Computed values

Task: estimate the PBEsol+D3(BJ) result for the (100) Ag2GeS3 surface (space group Cmc21, #36) (5.8 Å thin film).
Answer: E_vac − E_CBM 4.12 eV

Task: estimate the PBEsol result for Br_I in ordered K0.5Na0.5I (space group R-3m, #166) (on 1 of 14 sublattice sites).
Answer: ΔE_sub -0.42 eV

Q: What does PBEsol give for a thin film exposing the (001) face of CuAsS (around 11 Å in thickness)?
A: The average DOS within approximately ±0.2 eV of the Fermi level is 0.421 states/eV per atom.

Q: What does r2SCAN give for the (110) surface of Heusler MnRh2Sn (space group Fm-3m) (4.4 Å film)?
A: The WF is 4.56 eV.

Task: estimate the PBEsol result for a neutral S-on-Se antisite in a sheet of Sn2SeS3 (36-atom cell, from the pure elements) (remark: doubtful: it includes the strain energy of another functional's geometry).
Answer: ΔEf -0.13 eV

Task: estimate the PBE result for Fe2SbAsS2 (space group Pc).
Answer: Debye characteristic temperature from elastic data 513.9 K

Q: What does PBEsol give for a neutral Cl vacancy in Ca2AsCl (space group P3m1) (36-atom cell)?
A: The average outward movement of the atoms coordinating the defect site is 0.020 Å and the max. displacement of host atoms is 0.065 Å.

Task: estimate the PET-OMat-S (machine-learned potential) result for V_Ga^× (site 1 of 5) in Ga5AlAs6 (space group Pm, #6) (pure-element reservoirs, 24-atom supercell).
Answer: ΔEf 3.04 eV

Task: estimate the PBE+D3(BJ) result for the (010) InAl4P3As2 surface (space group Cm, #8) (4.0 Å thin film) (remark: doubtful: it includes the strain energy of another functional's geometry).
Answer: surface energy σ 0.80 J/m^2

Task: estimate the PBE result for Nb_i^× in LaYNb2O8 (space group C2, #5) (24-site supercell).
Answer: total magnetic moment per cell 1 μB and max. atomic spin moment ms 0.213 μB

Task: estimate the PET-OMat-S (machine-learned potential) result for In2CS (space group R3m, #160).
Answer: E_form 0.25 eV/atom

Q: What does PBE+D3 give for a two-dimensional structure of 4H-SnS2 (space group P63mc, #186) (N = 2 layers)?
A: The IP is 6.72 eV.
Experimentally, SnS2 (P-3m1) has an ionisation energy of 6.54 eV.

Q: What does RPBE give for a sheet of InCr3O4Cl4 (remark: doubtful)?
A: The E_vac − E_CBM is 4.84 eV.

Task: estimate the PBE+D4 result for the (101) surface of Bi2O2Se (space group I4/mmm) (7.5 Å film).
Answer: E_vac − E_CBM 3.04 eV

Task: estimate the LDA result for the (10-10) surface of CrGeTe2 (space group P-3m1) (7.2 Å film).
Answer: WF 4.54 eV

Q: What does PBE give for the (11-20) KCaCO3F surface (space group P-6m2, #187) (7.7 Å thin film)?
A: The surface energy σ is 0.43 J/m^2.

Q: What does PBE give for the (001) Ru3Rh surface (space group Cmcm, #63) (6.5 Å thin film)?
A: The average DOS within approximately ±0.2 eV of the Fermi level is 1.324 states/eV per atom.

Q: What does PBEsol give for the (11-20) ordered Cd0.8Hg0.2Te surface (space group R3m, #160) (6.9 Å thin film)?
A: The E_vac − E_CBM is 3.87 eV.

Q: What does r2SCAN give for a neutral O vacancy (site 2 of 5) in Ba4Zr3SnO12 (space group P4/mmm) (40-atom cell, from the pure elements)?
A: The ΔEf is 7.01 eV.

Task: estimate the PBEsol result for Ga_Si in NbSiC2 (space group P63mc, #186) (on 1 of 8 sublattice sites).
Answer: lattice parameter along the a axis 3.232 Å, lattice constant c 10.89 Å, mean dopant–neighbour distance over the 4 closest atoms 2.066 Å and relative change in volume per atom 1.226 %

Task: estimate the PBE result for the (010) W2MoGeSi5 surface (space group Cm, #8) (9.2 Å thin film).
Answer: surface energy σ 2.12 J/m^2

Q: What does r2SCAN give for the (010) Zn2SnO4 surface (space group Pbam, #55) (9.7 Å thin film)?
A: The ⟨dNN⟩ is 1.936 Å, the film thickness t from the outermost nuclear positions is 7.433 Å and the minimum atomic pair distance r_min is 1.872 Å.

Task: estimate the PBE+D3(BJ) result for WMoSe4 (space group Cm).
Answer: lattice parameter along the a axis 12.83 Å, lattice constant b 3.282 Å, lattice constant c 5.687 Å, ρ 8.355 g/cm³, ⟨dNN⟩ 2.529 Å and ∠(a, c) of the conventional cell 98.51 °

Task: estimate the PBEsol result for the (11-20) surface of breithauptite (NiSb) (space group P63/mmc) (5.9 Å film).
Answer: surface energy σ 1.22 J/m^2